| Compound | Theory | Remark | Result |
|---|---|---|---|
| Mo₂C(010)/ScNbO₄(010) stack | r²SCAN+rVV10 | this method failed a lab check: work of separation | work of separation 2.83 J/m2 |
| Fm-3m HgF2(111) on P-3m1 SnSe2(0001) | r²SCAN+rVV10 | - | work of separation 0.500 J/m2; minimum distance across the interface d_min 3.11 Å; interface dipole Δ 0.859 eV |
| Ca₄Bi₂O(001)/K₂PtCl₆(100) stack | r²SCAN+rVV10 | - | work of separation 0.308 J/m2; minimum distance across the interface d_min 2.73 Å; interface dipole Δ 0.0983 eV |
| Ta(110)/rock salt-structured TiN(110) | r²SCAN+rVV10 | - | work of separation 3.98 J/m2; Wad (capped at 2γ_metal) 3.98 J/m2; contact angle 66.9 °; interlayer distance at the interface 1.91 Å |